Formula & Symmetry & System & Method & Remark & Result \\
\hline
NiAuBi3 & P21/m & - & DFT-LDA & - & density of states within about 0.4 eV of the Fermi energy 0.443 states/eV per atom \\
triclinic Ta$_{8}$Nb$_{5}$ & P-1, no. 2 & neutral $\mathrm{Va_{Ta}}$ defect (site 3 of 4), supercell of 26 atoms & r2SCAN+D3(BJ) & - & density of states within about 0.4 eV of the Fermi energy 1.283 states/eV per atom \\
hexagonal Sc$_{2}$AsTe & P6$_{3}$/mmc, no. 194 & neutral $\mathrm{As_{i}}$ defect, pure-element reservoirs, 32-atom supercell & GGA-PBEsol & - & energy of formation 3.22 eV \\
cubic MnAu$_{2}$Ga & Fm-3m, no. 225 & - & PBEsol+SOC & - & density of states within about 0.2 eV of the Fermi energy 0.406 states/eV per atom; maximum local spin moment 3.739 Bohr magnetons; largest orbital moment magnitude on any atom 0.015 Bohr magnetons \\
cubic MgNi$_{2}$Al & Fm-3m, no. 225 & neutral $\mathrm{Ni_{Al}}$ defect, pure-element reservoirs, 32-atom supercell & GGA-PBEsol & - & energy of formation 1.59 eV \\
tetragonal Ba$_{2}$MnO$_{4}$ & I4/mmm, no. 139 & $\mathrm{Cs_{Ba}}$ defect, 1 of 10 replaced & r²SCAN & not the ground state & substitution energy E$_{sub}$ 4.94 eV \\
rhombohedral Zn$_{4}$Al & R-3m, no. 166 & - & HSE & - & density of states within about 0.2 eV of the Fermi energy 0.254 states/eV per atom \\
(001)-oriented tetragonal Cu$_{4}$MnSe$_{4}$ surface & I-42m, no. 121 & 16.7 Å thick & GGA-PBEsol & - & total magnetic moment per atom 0.33 μB/atom \\
AlInGa4SeS5 & No. 8 & - & r2SCAN+rVV10 & doubtful: it includes the strain energy of another functional's geometry & enthalpy of mixing ΔH$_{mix}$ from the Cm end members In$_{2}$Ga$_{4}$SeS$_{5}$ and Al$_{2}$Ga$_{4}$SeS$_{5}$ -0.971 meV/atom \\
Fe3Co2Ga & C2/m & - & MACE-MPA-0 (machine-learned potential) & - & G$_{H}$ 77.14 GPa; aggregate Young's modulus Y (VRH) 202.9 GPa; highest Gamma-point phonon wavenumber of the calculated cell 279.1 cm⁻¹; ν (Hill average) 0.315; v$_{L}$ (polycrystal) 5.902 km/s; shear sound speed (polycrystalline) 3.065 km/s \\
(100)-oriented orthorhombic Rh$_{3}$In surface & Pmmn, no. 59 & 9.0 Å thick & optB88-vdW & - & density of states within about 0.2 eV of the Fermi energy 1.349 states/eV per atom \\
cubic Sr$_{2}$CaRuO$_{6}$ & Fm-3m, no. 225 & - & DFT-LDA & not the ground state & calculated energy gap 0.00 eV \\
Ga8P2As5Sb & Pm & Zn substituting for Ga (site 5 of 8), 1 in 16 & DFT-LDA & - & calculated electronic gap between occupied and empty levels 0.000 eV \\
monoclinic HfZr$_{4}$MoN$_{6}$ & Pm, no. 6 & - & r²SCAN & - & a-axis lattice constant 3.121 Å; lattice parameter b 5.525 Å; c 8.227 Å \\
Sc2Sb2Se3Te3 & Cm & - & PET-OMAD-S+D3(BJ) (machine-learned potential) & without LO-TO splitting & highest-frequency Γ mode without LO–TO splitting 269 cm⁻¹ \\
chalcopyrite copper indium telluride & - & $\mathrm{Mn_{In}}$ defect, doped with 10% manganese & GGA-PBEsol & doubtful: the moment doesn't fit the electron count, so bands are partly filled on this k-mesh & total magnetization of the cell 4.25 Bohr magnetons; maximum local spin moment 4.052 Bohr magnetons \\
(11-20)-oriented trigonal SrRuNiO$_{6}$ surface & P312, no. 149 & 10.0 Å thick & HSE & - & calculated energy gap 1.67 eV \\
Ga3N2P & Cm & - & r²SCAN & - & a-axis lattice constant 12.71 Å; lattice parameter b 3.402 Å; c 8.026 Å \\
orthorhombic SrYCuSe$_{3}$ & Cmcm, no. 63 & $\mathrm{Pb_{Cu}}$ defect, 1 of 6 replaced & r²SCAN & - & a-axis lattice constant 4.124 Å; lattice parameter b 13.88 Å; c 10.62 Å; average distance from the dopant site to its 4 nearest neighbors 2.904 Å; lattice volume change on a per-atom basis 3.299 % \\
(010)-oriented orthorhombic LaY$_{2}$RhPd$_{2}$Sn$_{3}$ surface & Amm2, no. 38 & 12.9 Å thick & r²SCAN & - & average distance from each atom to its closest neighbor 2.842 Å; extent of the slab's atomic coordinates along the surface normal 11.35 Å; minimum nearest-neighbour distance 2.720 Å \\
cubic Pt$_{7}$Cu & Fm-3m, no. 225 & $\mathrm{Al_{Cu}}$ defect, 1 of 4 replaced & HISS & - & density of states within about 0.4 eV of the Fermi energy 0.729 states/eV per atom \\
(110)-oriented tetragonal Ru$_{2}$Al$_{3}$ surface & I4/mmm, no. 139 & 4.3 Å thick & PBEsol+DMFT & - & largest screened d-shell local moment in the paramagnetic phase 0.226 Bohr magnetons; instantaneous d-shell moment (maximum over sites) 1.441 Bohr magnetons; quasiparticle mass enhancement 1.278 \\
delafossite AgAlO2 & R-3m & Ni substituting for Al, 14.3% Ni & r²SCAN & - & a-axis lattice constant 2.886 Å; c 18.36 Å; average distance from the dopant site to its 6 nearest neighbors 1.972 Å; lattice volume change on a per-atom basis 0.402 % \\
tetragonal PbTiO3 & P4mm & - & QSGW & - & median optical transition energy 8.934 eV \\
orthorhombic Pd$_{2}$Sn & - & $\mathrm{Bi_{Sn}}$ defect, 1 of 8 replaced & HSE & - & substitution energy E$_{sub}$ 1.12 eV \\
monoclinic ZrSnPtS$_{6}$ & Cm, no. 8 & atomically thin sheet, 1L & rVV10 & - & cleavage energy E$_{cl}$ 0.39 J/m^2 \\
(100)-oriented tetragonal YAu$_{2}$Ga$_{2}$ surface & P4/nmm, no. 129 & 4.3 Å thick & HSE & doubtful: the cells may differ in a second way, such as a distortion that only some of them made, so their differences needn't come from the stated change & density of states within about 0.2 eV of the Fermi energy 0.600 states/eV per atom \\
(110)-oriented tetragonal InGa$_{2}$Al$_{2}$N$_{5}$ surface & I4mm, no. 107 & 4.3 Å thick & HSE & - & surface formation energy 0.95 J/m^2 \\
Mg3MoO6 & R3 & neutral Mg vacancy (site 3 of 3), 70-atom cell, from the pure elements & r²SCAN & - & energy of formation 8.72 eV \\
monoclinic RbNaCdO$_{2}$ & C2/c, no. 15 & - & r2SCAN+D3(BJ)-ATM & - & m$_{e}$* 0.34 m0 \\
(110)-oriented tetragonal Ti$_{4}$TaFe$_{5}$ surface & P4/mmm, no. 123 & 8.3 Å thick & GGA-PBEsol & doubtful & DOS spin polarization near E$_{F}$ -6.02 %; maximum local spin moment 0.312 Bohr magnetons \\
trigonal ZrNbAlC & P-3m1, no. 164 & $\mathrm{Ge_{Al}}$ defect, 1 of 8 replaced & HSE & - & density of states within about 0.4 eV of the Fermi energy 0.289 states/eV per atom \\